Crystal	System	Method	O-H separation at the saddle point (bond formed in the reaction) [angstrom]	r(O-H) at the TS, bond broken [angstrom]	r‡(O-Ir), shorter of two cleaved bonds [angstrom]	r‡(O-Ir), longer of two cleaved bonds [angstrom]	Lower bound on the magnitude of the transition-state imaginary frequency [cm-1]
clean IrO2(110)	etch step *OH + *OH → *O + H2O(g) (H2O forming from OH and a neighbouring OH; once the site has reacted with 2 HBr), surface area of 1.20 nm² per cell	r2SCAN+rVV10	1.32	1.20	2.07	3.20	1406